Computed values

1. F⁻ formation via the gas-phase ion-pair process CF + e → F⁻ + C⁺ + e: r2SCAN-D4//ωB97X-D3(BJ) (remark: not checked against measurements) thermodynamic threshold energy at 0 K 14.12 eV
2. Si (silicon), substitutional yttrium, charge -1, Y relaxed off the site: HSE06 (remark: from a small supercell, whose images affect the defect strongly; rough, as an atom is too loosely held to be harmonic) on-site force constant of Y along the softest direction 4.9 eV/Å², intermediate principal value of the onsite force-constant tensor Φ_ii of the yttrium atom 4.9 eV/Å², largest eigenvalue of the on-site force-constant matrix of Y 11.9 eV/Å²
3. gas-phase reaction Al(CH3)ClF → AlF + CH3Cl: optB88-vdW//PBE0-D3(BJ) (remark: not checked against measurements) Δ_rH(298 K) 264.5 kJ/mol
4. NbCl5 adsorbed on Ru(0001), with a full layer of H in fcc hollows, coverage 0.99 per nm², intact: r2SCAN+rVV10 adsorbate net charge from Bader analysis -0.12 e, change in surface work function due to the adsorbate -0.04 eV
5. gaseous SiMe(OEt)2, name: diethoxo(methyl)silicon: PBE0-D3(BJ)//ωB97X-D3(BJ) (remark: not checked against measurements) VIE 7.29 eV, adiabatic ionization energy (AIE) 5.82 eV, VEA 0.34 eV, electron affinity (adiabatic) 1.03 eV, vertical photodetachment energy of the anion 1.80 eV
6. Mg atom dissolved interstitially in amorphous Al₂O₃, charge +2, mean over cells: r2SCAN+rVV10 on r2SCAN geometries (remark: not checked against measurements; a learned potential made the glass; a lower path may be missing) effective migration barrier over 10 Å, measured from the lowest site 2.89 eV
7. cubic ordered InAs₀.₂₅P₀.₇₅ (P4̄3m, #215), fluorine interstitial defect, an ordered alloy: DD-RSH-CAM (remark: a lower state may be missing; this method missed its lab check) (+/−) level relative to the valence band maximum 0.22 eV, (+/−) level's depth below the conduction band minimum 0.95 eV
8. pristine Mo(110), isopropanol adsorbed, 1.12 nm² cell: transition-state theory on optB88-vdW//r2SCAN+rVV10 (remark: not checked against measurements) Arrhenius activation energy for molecular desorption (250 °C) 0.99 eV, base-10 logarithm of the rate constant for desorption of the intact molecule in s⁻¹ at 150 °C 5.0, base-10 logarithm of the rate constant for desorption of the intact molecule in s⁻¹ at 250 °C 7.3, base-10 logarithm of the rate constant for desorption of the intact molecule in s⁻¹ at 350 °C 8.8, base-10 logarithm of the rate constant for desorption of the intact molecule in s⁻¹ at 450 °C 9.9
9. low-density amorphous structure of InGaZnO₄ at 5.53 grams per cubic centimetre, In atom (bonded to 6 O; 2.90 Å from the defect) at an O vacancy holding two H (charge +2; as one H on metal and a hydroxyl; the missing O was bonded to 2 In, 1 Ga and 1 Zn; nearest metals Ga at 1.7 Å, Zn at 2.0 Å, In at 2.6 Å, In at 2.9 Å and Ga at 3.1 Å): LAK on r2SCAN geometries (remark: such values missed their lab check, which had only other elements; a learned potential made the glass) C_Q(¹¹⁵In) -198 MHz
10. SiH₄ on Si-terminated NiSi₂(111): RPBE//rev-vdW-DF2 (remark: the same calculation in rev-vdW-DF2 missed its lab check) E_ad (negative = bound) 0.09 eV
11. exchange reaction SiH₂I₂(g) + Al(CH₃)₃(g) → SiH₂ICH₃(g) + Al(CH₃)₂I(g): transition-state theory with Eckart tunneling on ωB97M-V//ωB97X-D3(BJ) (remark: not checked against measurements) high-pressure-limit log₁₀(reaction efficiency per collision) at 100 °C -16.3, high-pressure-limit log₁₀(reaction efficiency per collision) at 200 °C -14.1, high-pressure-limit log₁₀(reaction efficiency per collision) at 300 °C -12.6, high-pressure-limit log₁₀(reaction efficiency per collision) at 400 °C -11.5
12. ZrO₂ in the antipolar Pbca structure with a cation-site Si doping level of 6.25%, stress-free, one quasi-random Zr30Si2O64 cell: HSE06 on r2SCAN+rVV10 geometries (remark: not checked against measurements) ΔE vs. Pca2_1 37.1 meV per formula unit